crystal	space group	system	theory	r2SCAN molecular adsorption energy of NH3 [eV]
Th2Co2Tl	P4/mbm, tetragonal	(201) surface plane	r²SCAN	-0.82